Within r2SCAN+rVV10 with HSE06 band edges, V_{Se} in orthorhombic BaLaAuTeSe2 [Cmcm, no. 63] (at the allowed chemical potentials that minimize its formation energy) (remark: further charges may be stable) is found to have a formation energy with Fermi level at valence band top (charge +2) of 1.39 eV, a formation energy with Fermi level at valence band top (charge +1) of 1.75 eV and a formation energy with Fermi level at valence band top (charge 0) of 1.83 eV.